Computed values

formula  symmetry  theory  result
Y5ScAs6  C2/m  DFT-r2SCAN  band centre from the Fermi level (filled shells, As 4p) -2.32 eV
La6AsP4  Cmcm  r²SCAN+rVV10  band centre from the Fermi level (filled shells, As 4p) -2.56 eV; electrons per atom (filled shells, P 3p) 3.8; band centre from the Fermi level (filled shells, P 3p) -2.48 eV
YScSb2  Pmmn  r²SCAN+rVV10  band centre from the Fermi level (filled shells, Sb 5p) -2.39 eV
Ge3Te4  C2/m  r²SCAN+rVV10  band centre from the Fermi level (filled shells, Te 5p) -2.69 eV